First-principles data

Q: What does DFT (r2SCAN) give for a substitutional titanium impurity at the zinc site (TiZn) in zinc-blende ZnSe?
A: The shortest Ti–Se separation, defect charge +1 is 2.50 Å, the titanium displacement from the lattice site in the +1 charge state is 0.06 Å, the shortest Ti–Se separation, defect charge 0 is 2.56 Å and the titanium displacement from the lattice site in the 0 charge state is 0.04 Å.

Q: What does DD-RSH-CAM give for Ti on As's site in As2Se3 (C2/m) (on the 4i site with 6 Se neighbours at a mean 2.68 Å) (remark: this charge state isn't settled)?
A: The shortest Ti–Se separation, defect charge +1 is 2.45 Å, the titanium displacement from the lattice site in the +1 charge state is 0.06 Å, the shortest Ti–Se separation, defect charge 0 is 2.61 Å, the titanium displacement from the lattice site in the 0 charge state is 0.14 Å, the shortest Ti–Se separation, defect charge -2 is 2.54 Å and the titanium displacement from the lattice site in the -2 charge state is 0.18 Å.